According to LDA, W-substituted CaTiO3 perovskite (1 W replacing Ti, 1 Ca vacancy, 8-f.u. cell) (most stable configuration found, fully relaxed, P1 symmetry, pseudocubic a ≤ b ≤ c) (remark: the same calculation in PBEsol on the r2SCAN+rVV10 structure missed its lab check) has an ion-clamped dielectric constant in the a direction of 6.33, an ε^∞_bb of 6.20 and a c-axis electronic dielectric constant of 6.37.
At the PBEsol on r2SCAN+rVV10 geometries level, perovskite BaZrO3 with 1 Al for Zr and 1 Nb for Zr in 8 formula units (lowest arrangement found, stress-free, space group Pm-3m, pseudocubic axes a ≤ b ≤ c) (remark: this method missed its lab check) shows an ion-clamped dielectric constant in the a direction of 5.01, an ε^∞_bb of 5.01 and a c-axis electronic dielectric constant of 5.01.
At the GGA-PBEsol level, Zn-substituted rocksalt CaO (1 Zn_Ca per 16-f.u. cell) (zero stress, Im-3m, pseudocubic axes a ≤ b ≤ c) (remark: the same calculation in PBEsol on the r2SCAN+rVV10 structure missed its lab check; functionals give different space groups) shows an ion-clamped dielectric constant in the a direction of 3.96, an ε^∞_bb of 3.96 and a c-axis electronic dielectric constant of 3.96.